Simulation summary

## wurtzite GaN (P6₃mc, hexagonal), point defect Fe_Ga, charge -1, spin 2, about Cs symmetry, nucleus: Ga with 4 N at 1.90 to 1.97 Å, 3.18 Å from the atom with the most spin
r2SCAN on HSE06 geometries results
remark: the isotropic part lacks core polarization; in a test radical the isotropic part was over 25% off the all-electron value
A_iso(⁶⁹Ga): 10.2 MHz
axial hyperfine coupling constant b of ⁶⁹Ga (with A∥ = a + 2b): 0.75 MHz

## monoclinic Ga₂O₃, point defect Cu_Ga, charge 0, spin 1, on the Ga site with 6 O at a mean 2.00 Å, about Cs symmetry, nucleus: Ga with 6 O at 1.94 to 2.08 Å, 3.04 Å from the atom with the most spin, mean of 2 alike
DD-PBE0 on HSE06 geometries results
remark: the isotropic part lacks core polarization
A_iso(⁶⁹Ga): -16.9 MHz
axial hyperfine coupling constant b of ⁶⁹Ga (with A∥ = a + 2b): 0.41 MHz